Calculated properties

La8P3Te4Se [R-3m] | r2SCAN+rVV10 | volume: 30.6 Å³/atom